Crystal & System & Method & Remark & Result \\
\hline
H-terminated Si(100)-(2×1) (one H per dimer atom) & Si atom (in C4H13N2Si; bonded to H and 2 N, and to Si of the surface) of the adsorbed product of the step Si-H* + SiH(NMe2)3 → Si-SiH(NMe2)2* + HNMe2, θ = 0.85 nm⁻² & PBEsol ΔSCF on r2SCAN+rVV10 geometries & not checked against measurements; the product may have lower forms & core-level Si 2p3/2 binding-energy shift (relative to Si bonded to H and 3 N in gaseous SiH(NMe2)3) -1.14 eV \\
gas-phase reaction Cr(nacnac)3 → Cr(nacnac)2 + nacnac & nacnac: N,N'-dimethyl-2,4-pentanediiminato & PBE0-D3(BJ) & not checked against measurements & bond dissociation enthalpy at 298 K 281.4 kJ mol⁻¹; reaction entropy ΔS$_r$ (298 K, 1 bar) 257 J/(mol K) \\